Calculated properties

clean Co(0001) surface, surface Co atom (bonded to 9 Co, and to O and C of the adsorbate; 0.1 Å above the adsorbate-free surface's top heavy atom) beside the adsorbed product of the step OMe* → O* + CH3* (earlier: OMe is adsorbed alone), at a coverage of 1.19/nm² by r²SCAN ΔSCF on r²SCAN+rVV10 geometries (remark: the product may have lower forms; about the mean of a spin-split line) => XPS chemical shift of Co 2p3/2 from the substrate component -0.05 eV, Co 2p3/2 XPS shift due to initial-state effects, measured from the substrate's own peak -0.09 eV, final-state relaxation term in BE(Co 2p3/2) − BE(substrate Co 2p3/2) 0.04 eV